r2SCAN+rVV10 run on I-4 Ni3P(110) on P63/mmc Tc(10-11) finished: separation work = 3.98 J/m^2, minimum distance across the interface d_min = 2.32 Å, ΔΦ (Ni₃P relative to Tc) = 0.00 eV
r2SCAN+rVV10 run on interface between Au(001) and Li₃PO₄(010) (lithiophosphate type) (remark: this method failed a lab check: a work of adhesion's change between two substrates) finished: ideal work of separation (W_sep) = 0.58 J/m^2, work of adhesion (limited to the metal's work of cohesion) = 0.58 J/m^2, Young's contact angle = 126 degrees